Computed values

SiBrCl3/C54-TiSi2(111) (Si-terminated) was studied in rev-vdW-DF2, where its Cl–Si bond length in the adsorbate equals 2.04 Å and its Si–Br bond length in the adsorbate equals 2.21 Å.